Task: estimate the rigid-ion Morse (force field) result for Ba2SrSn3O9 in P-3m1.
Answer: volume 13.9 Å³ per atom

Q: What does PBE give for Sb incorporated on the Ge sublattice (Sb_Ge) (site 2 of 2) in HfZrGe2O8 in C2 (1-in-4 replacement)?
A: The net spin moment of the cell is 0.998 μB and the largest spin moment on one atom is 0.232 μB.

Task: estimate the PBE result for the (11-20) facet of InGaS3 in R3c (slab thickness = 12.7 Å).
Answer: electron affinity 5.13 eV

Q: What does PBEsol give for a neutral Cl monovacancy (V_Cl) in rock-salt cesium chloride (calculated in a cell of 32 atoms)?
A: The net spin moment of the cell is 1 μB and the largest spin moment on one atom is 0.009 μB.

Task: estimate the LDA result for the (11-20) surface of Al3BAs4 in R3m (7.7 Å film).
Answer: mean distance to the nearest neighbour 2.277 Å, distance between the film's outermost nuclei 6.577 Å and shortest distance between two atoms 2.022 Å

Task: estimate the PET-OMAD-S (machine-learned potential) result for a neutral Cd self-interstitial (Cd_i) in MgCdZnTe3 in P3m1 (24-atom cell, chemical potentials of the pure elements).
Answer: defect formation energy 1.79 eV

Task: estimate the LDA result for a nanosheet of ZrTiTe2Se2 (remark: doubtful: it includes the strain energy of another functional's geometry).
Answer: energy of mixing from ZrTiSe4 and ZrTiTe4 as such sheets 7.221 meV/atom

Task: estimate the PBEsol result for the (100) surface of MgCuO2 in Pmn21 (8.3 Å film).
Answer: mean distance to the nearest neighbour 1.894 Å, distance between the film's outermost nuclei 6.931 Å and shortest distance between two atoms 1.805 Å

Q: What does PBE+D3(BJ) give for In6Se3TeS2 in Cm?
A: The density is 5.259 g/cm³, the mean distance to the nearest neighbour is 2.627 Å, the lattice constant a is 6.979 Å, the lattice constant b is 12.08 Å, the lattice constant c is 8.674 Å and the β of the conventional cell is 105.2 °.

Task: estimate the rVV10 result for Sn incorporated on the Sb sublattice (Sn_Sb) (site 1 of 2) in PbSb4Te7 in P-3m1 (25% Sn substitution).
Answer: lattice constant a 4.414 Å, lattice constant c 24.26 Å, mean distance from the doped site to its 6 nearest neighbours 3.171 Å and change in volume per atom -0.687 %

Q: What does PBE give for La incorporated on the Hf sublattice (La_Hf) (site 3 of 3) in HfSiC2 in P3m1 (1-in-12 replacement) (remark: doubtful: it includes the strain energy of another functional's geometry)?
A: The substitution energy is 2.74 eV.

Task: estimate the PBE result for Ni6CuIn3Au2 in Pmm2 (remark: doubtful: it includes the strain energy of another functional's geometry).
Answer: energy of formation 0.04 eV per atom

Q: What does PBEsol give for a neutral Ga monovacancy (V_Ga) (site 1 of 2) in CdGa2GeN4 in I-4 (calculated in a cell of 32 atoms)?
A: The largest spin moment on one atom is 0.189 μB.

Task: estimate the PET-MAD-S 1.6 (machine-learned potential) result for HfZr3C2N2 in C2.
Answer: volume 12.5 Å³ per atom

Q: What does revTPSS give for the (010) surface of In3AlAs4 in Cm (4.2 Å film) (remark: doubtful: it includes the strain energy of another functional's geometry)?
A: The surface energy is 0.43 J/m².

Task: estimate the r²SCAN+D3(BJ) result for a nanosheet of lithium hydroxide (LiOH) in P4/nmm (3L).
Answer: ionization potential 5.25 eV

Task: estimate the PBE result for the (100) facet of WMoSi4 in C2/m (slab thickness = 15.7 Å).
Answer: density of states within about 0.2 eV of the Fermi level 0.311 states/eV per atom

Task: estimate the PBE0@PBE result for the (110) surface of SnHfO4 in I41md (7.3 Å film).
Answer: electron affinity 4.57 eV

Task: estimate the PBE result for the (010) surface of NaLaNi2O4 in Amm2 (7.3 Å film).
Answer: surface energy 0.69 J/m²

Q: What does MACE-MPA-0 (machine-learned potential) give for GaB5Sb5As in Cm?
A: The longitudinal speed of sound in a polycrystal is 5.161 km/s, the transverse speed of sound in a polycrystal is 2.679 km/s and the elastic Debye temperature is 332.6 K.

Task: estimate the r2SCAN result for the (001) facet of W2MoSi6 in C222 (slab thickness = 6.6 Å).
Answer: work function 4.15 eV

Task: estimate the PBE result for the (11-20) facet of Zn5S3Se2 in R3m (slab thickness = 5.9 Å).
Answer: ionization potential 6.03 eV

Experimentally, AgF2 (Pbca) has a formation enthalpy of -354 kJ/mol, or -1.22 eV/atom (298.15 K).
Q: What does LDA give for alpha-AgF2 in Pbca (remark: doubtful: it includes the strain energy of another functional's geometry)?
A: The energy of formation is -1.24 eV per atom.

Task: estimate the PBE+D3(BJ) result for a nanosheet of Sn3GeSe8 in P-3m1 (2L).
Answer: calculated smallest direct gap 0.405 eV